| compound | symmetry | system | theory | remark | result |
|---|---|---|---|---|---|
| CdPb$_3$Sn$_3$Te$_7$ | P1 | neutral Te vacancy (V$_{Te}$) (site 7 of 7), 28-site supercell, all Δμ = 0 relative to the elemental phases | r²SCAN+SOC | doubtful: it includes the strain energy of another functional's geometry | formation enthalpy 2.0 eV |
| Ti5Al11 | P4mm | - | r²SCAN | - | cell length a 3.908 Å; unit-cell parameter c 16.42 Å |
| GeMgY(001) surface | I4/mmm | 15.1 Å thick film | PBEsol | - | DOS within ~0.2 eV of E$_F$ 0.295 states/eV per atom |
| Cr$_6$W$_7$ | R$\bar{3}$m | - | MACE-MPA-0 (machine-learned potential) | - | bulk modulus B 266 GPa |